Simulation summary

At the SevenNet-0 (machine-learned potential) level, Mg6MnGa2 [P-62m] (remark: not the ground state) shows an elastic constant C44 of 11.27 GPa, a Hill-averaged Poisson ratio of 0.346, a vL (polycrystal) of 4.298 km/s, a S-wave velocity of the polycrystalline material of 2.087 km/s and an elastic Debye temperature θD of 259.1 K.
At the MACE-MPA-0 (machine-learned potential) level, BaCoF₆ [R-3m, No. 166] shows an elastic constant C44 of 19.34 GPa, a Hill-averaged Poisson ratio of 0.322, a vL (polycrystal) of 3.869 km/s, a S-wave velocity of the polycrystalline material of 1.983 km/s and an elastic Debye temperature θD of 266.8 K.
At the MACE-MPA-0 (machine-learned potential) level, MnCo₃ [R-3m, No. 166] shows an elastic constant C44 of 65.06 GPa, a Hill-averaged Poisson ratio of 0.249, a vL (polycrystal) of 5.103 km/s, a S-wave velocity of the polycrystalline material of 2.948 km/s and an elastic Debye temperature θD of 435.8 K.
According to PET-OMAD-S (machine-learned potential), ordered Ba₀.₅Ca₀.₅As [P-6m2, No. 187] has an elastic constant C44 of 26.49 GPa, a Hill-averaged Poisson ratio of 0.263, a vL (polycrystal) of 3.953 km/s, a S-wave velocity of the polycrystalline material of 2.243 km/s and an elastic Debye temperature θD of 237.9 K.
At the PET-OMat-S (machine-learned potential) level, Rh4NiSi2 [R-3m] shows an elastic constant C44 of 94.98 GPa, a Hill-averaged Poisson ratio of 0.322, a vL (polycrystal) of 5.893 km/s, a S-wave velocity of the polycrystalline material of 3.021 km/s and an elastic Debye temperature θD of 422.2 K.
According to r2SCAN meta-GGA, ScAgTe₂ [P-3m1, No. 164] has an elastic constant C44 of 16.89 GPa, a Hill-averaged Poisson ratio of 0.338, a vL (polycrystal) of 3.613 km/s, a S-wave velocity of the polycrystalline material of 1.788 km/s and an elastic Debye temperature θD of 200.4 K.
According to PET-OMat-S (machine-learned potential), CsReCl₆ [R-3, No. 148] has an elastic constant C44 of 2.50 GPa, a Hill-averaged Poisson ratio of 0.319, a vL (polycrystal) of 1.672 km/s, a S-wave velocity of the polycrystalline material of 0.863 km/s and an elastic Debye temperature θD of 90.76 K.
According to PET-OMat-S (machine-learned potential), SrAl₂Te₄ [P4/nbm, No. 125] has an elastic constant C44 of 15.20 GPa, a Hill-averaged Poisson ratio of 0.246, a vL (polycrystal) of 2.989 km/s, a S-wave velocity of the polycrystalline material of 1.735 km/s and an elastic Debye temperature θD of 176.6 K.